Calculated properties

| Crystal | Space group | Method | Remark | Energy of mixing from VRuPt2 and VRuAu2 in the P4/mmm structure [meV/atom] |
|---|---|---|---|---|
| VRuPtAu | Pmmm | PBEsol | doubtful: the cell and its end members may not have kept one structure | 46.56 |
| V₂Ru₂Pt₃Au | Fmmm | PBEsol | doubtful: the cell and its end members may not have kept one structure | 27.75 |